Computed values

DFT-r2SCAN predicts that Ga7S10 (#155) has a specific heat at constant volume at 298 K of 0.466 J g⁻¹ K⁻¹.

DFT-r2SCAN predicts that Zr2Ni2InBi (I-42d) has a specific heat at constant volume at 298 K of 0.227 J g⁻¹ K⁻¹.

DFT-r2SCAN predicts that tetragonal CsN3 (#140) has a specific heat at constant volume at 298 K of 0.420 J g⁻¹ K⁻¹.

DFT-r2SCAN gives OsSbSe (P21/c) a specific heat at constant volume at 298 K of 0.179 J g⁻¹ K⁻¹.

r²SCAN+U gives Cr2F5 (#15) a specific heat at constant volume at 298 K of 0.716 J g⁻¹ K⁻¹.

DFT-r2SCAN gives H-LaBO3 (P21/m) a specific heat at constant volume at 298 K of 0.423 J g⁻¹ K⁻¹.

r²SCAN+U gives BaCaFe4O8 (#162) a specific heat at constant volume at 298 K of 0.517 J g⁻¹ K⁻¹.

r²SCAN+U gives MgMo2O2(PO4)2 (P-1) a specific heat at constant volume at 298 K of 0.568 J g⁻¹ K⁻¹.

DFT-r2SCAN predicts that CdSb2O6 (P-31m) has a specific heat at constant volume at 298 K of 0.366 J g⁻¹ K⁻¹.

r²SCAN+rVV10 gives TlTbTe2 (#166) a specific heat at constant volume at 298 K of 0.159 J g⁻¹ K⁻¹.

DFT-r2SCAN gives Mn2GeS4 (Pnma) a specific heat at constant volume at 298 K of 0.510 J g⁻¹ K⁻¹.

r²SCAN+rVV10 gives MgZnTe2 (#122) a specific heat at constant volume at 298 K of 0.275 J g⁻¹ K⁻¹.

DFT-r2SCAN gives DyMoO4F (#14) a specific heat at constant volume at 298 K of 0.391 J g⁻¹ K⁻¹.

DFT-r2SCAN predicts that Cu2FeSnS4 (#121) has a specific heat at constant volume at 298 K of 0.423 J g⁻¹ K⁻¹.

r²SCAN+rVV10 gives Li3LaTe3 (R-3) a specific heat at constant volume at 298 K of 0.299 J g⁻¹ K⁻¹.

DFT-r2SCAN gives BaMgP2O7 (#14) a specific heat at constant volume at 298 K of 0.541 J g⁻¹ K⁻¹.

DFT-r2SCAN predicts that KMgP (P4/nmm) has a specific heat at constant volume at 298 K of 0.729 J g⁻¹ K⁻¹.

DFT-r2SCAN gives SrBiCuOSe2 (#11) a specific heat at constant volume at 298 K of 0.262 J g⁻¹ K⁻¹.

r²SCAN+U predicts that Fe(SO4)F (C2/c) has a specific heat at constant volume at 298 K of 0.686 J g⁻¹ K⁻¹.

r²SCAN+U predicts that Cs2VF4 (#139) has a specific heat at constant volume at 298 K of 0.406 J g⁻¹ K⁻¹.

r²SCAN+rVV10 predicts that BaCa4Se5 (#12) has a specific heat at constant volume at 298 K of 0.345 J g⁻¹ K⁻¹.

DFT-r2SCAN gives KSrAsO4·8H2O (#109) a specific heat at constant volume at 298 K of 0.974 J g⁻¹ K⁻¹.

r²SCAN+U+rVV10 gives CoO2 (#12) a specific heat at constant volume at 298 K of 0.549 J g⁻¹ K⁻¹.

DFT-r2SCAN predicts that Rb3Sn2(SO4)2Cl3 (C2/m) has a specific heat at constant volume at 298 K of 0.440 J g⁻¹ K⁻¹.

r²SCAN+rVV10 gives Ag3TaSe3S (R3m) a specific heat at constant volume at 298 K of 0.244 J g⁻¹ K⁻¹.

r²SCAN+rVV10 gives Cs2CuNbSe4 (#70) a specific heat at constant volume at 298 K of 0.258 J g⁻¹ K⁻¹.

DFT-r2SCAN predicts that Ga4B6O15 (#146) has a specific heat at constant volume at 298 K of 0.623 J g⁻¹ K⁻¹.

DFT-r2SCAN gives half-Heusler ZrPdPb (#216) a specific heat at constant volume at 298 K of 0.178 J g⁻¹ K⁻¹.

DFT-r2SCAN predicts that Ba2SeO5 (#107) has a specific heat at constant volume at 298 K of 0.362 J g⁻¹ K⁻¹.

DFT-r2SCAN gives AlCr5S8 (#216) a specific heat at constant volume at 298 K of 0.561 J g⁻¹ K⁻¹.

r²SCAN+rVV10 gives BaAg2SnSe3S (P1) a specific heat at constant volume at 298 K of 0.259 J g⁻¹ K⁻¹.

DFT-r2SCAN gives InTaO4 (C2/m) a specific heat at constant volume at 298 K of 0.317 J g⁻¹ K⁻¹.